bare Si(001) slab with the (2×1) reconstruction, band of the umbrella of GeH3 bonded to Ge (one mode per cell) at the reacting site after the step GeH4(g) → GeH3* + H* (at neighbouring atoms of two dimers in one row (bare Ge and bare Ge)), in-plane cell area of 2.4 nm² | DFT (PBEsol) (remark: not checked against measurements; the product may have lower forms; rough, from few k-points) | infrared intensity (per cell, summed over both in-plane directions) 65 km/mol